First-principles data

HSE06 run on orthorhombic In6CdZn2W3 [Fmmm] finished: formation energy = 0.43 eV/atom
r2SCAN+SOC run on Ti4Pd [I4/mmm] finished: formation energy = -0.24 eV/atom
AM05 run on monoclinic ordered K0.4Li0.6I [C2/m] (remark: doubtful: it includes the strain energy of another functional's geometry) finished: formation energy = -1.36 eV/atom
WC run on cubic GaV6Sb [Pm-3] (remark: doubtful: it includes the strain energy of another functional's geometry) finished: formation energy = -0.17 eV/atom